First-principles data

DFT-HSE06 predicts that a Zn-for-Sn substitution next to a Nb-for-Sn substitution (Zn_{Sn}–Nb_{Sn}) in tetragonal rutile tin(IV) oxide (charge +1, spin 1, about C1 symmetry, nucleus: Sn with 6 O at 2.02 to 2.20 Å, 4.93 Å from the atom with the most spin) (remark: the isotropic part lacks core polarization) has an isotropic ¹¹⁹Sn hyperfine coupling a of 68.0 MHz and an axial ¹¹⁹Sn hyperfine coupling b (A∥ = a + 2b) of 3.04 MHz.